First-principles data

Formula; Space group; Functional; Result
(131)-oriented monoclinic MgZr4N6 surface; No. 12; r2SCAN; IP 4.34 eV
trigonal CsBe2I5; No. 157; r2SCAN; high-frequency dielectric constant ε_∞ (r2SCAN) 3.48
monoclinic Y9HgTaWMo4O32; No. 3; PBEsol; volume 12.4 A^3/atom
rhombohedral KCd4P3; No. 166; r2SCAN+rVV10; total magnetic moment per atom 0.00 μB/atom